Calculated properties

hexagonal ordered Ge0.5Si0.5O2 in #186 was studied in DFT (r2SCAN), where its m_e* equals 0.51 m_0. Within PW91, Ge5Si9 in Cm (+2.4% shear strain between [001] and [010]) is found to have a m_e* of 0.25 m_0. Within DFT-PBEsol, orthorhombic GeZr2SnO8 in #38 is found to have a m_e* of 0.30 m_0. Ca2PbP2 in P-4m2 was studied in RPBE (remark: doubtful: the gap is so narrow that the bands may be inverted), where its m_e* equals 0.50 m_0. Within DFT-PBEsol, cubic PdCs2Br6 in #225 (on the lattice of Cs2PdI6) is found to have a m_e* of 0.81 m_0. Within DFT (r2SCAN), tetragonal PdCs2I6 in #139 (+1% biaxial strain in the (001) plane, other dimensions held) is found to have a m_e* of 0.15 m_0. orthorhombic ordered Mo0.75W0.25S2 in #44 (+0.5% uniaxial strain along [100]) was studied in PBE+D3(BJ) (remark: doubtful), where its m_e* equals 0.58 m_0. Within DFT (r2SCAN), zinc-blende TiC in F-43m is found to have a m_e* of 0.57 m_0. A sheet of Mo2SSe3 (+1.6% biaxial strain in its plane) was studied in DFT-PBEsol, where its m_e* equals 0.48 m_0. orthorhombic ordered Cd0.8Hg0.2S in #44 (+1% biaxial strain in the (001) plane) was studied in r²SCAN+rVV10, where its m_e* equals 0.12 m_0. Within DFT-PBE, monoclinic SnGeSi10 in #8 (-2% biaxial strain in the (100) plane) (remark: doubtful) is found to have a m_e* of 0.29 m_0. orthorhombic Al2InN3 in #36 (-1.5% uniaxial strain along [001]) was studied in r²SCAN+rVV10, where its m_e* equals 0.26 m_0. Within DFT-PBE, monoclinic ordered Hf0.25Ti0.75O2 in #8 is found to have a m_e* of 0.74 m_0. monoclinic Al2GaAs2P in #8 (+3.6% uniaxial strain along [100]) was studied in DFT-PBE (remark: doubtful), where its m_e* equals 0.36 m_0. Within LAK, rhombohedral Al3In2Sb2As3 in #160 is found to have a m_e* of 0.10 m_0. Within DFT-PBE, chalcopyrite AlCuS2 in #122 (+4.5% uniaxial strain along [100]) is found to have a m_e* of 0.20 m_0. In the lab, unstrained AlCuS2 (I-42d) shows an electron mass of 0.12 m_e (single crystal, exciton reflectivity analysis).